Simulation summary

formula; space group; theory; result; observed
wurtzite zinc sulfide; P63mc, No. 186; r²SCAN; computed least direct gap 2.78 eV; band gap 3.91 eV (2H, 2 K, gap at Gamma)
Ga8Ta7MoF48; P1, No. 1; r²SCAN; "density 4.62 g/cm³; energy above competing phases 88 meV/atom; cohesive energy 4.96 eV/atom"; -
MgGe4O9; P321, No. 150; r²SCAN; volume 11.5 Å³ per atom; -
InSbO3(0001) slab; R-3, No. 148; r2SCAN+rVV10; "semilocal electron affinity 3.55 eV; semilocal ionisation energy 4.60 eV"; -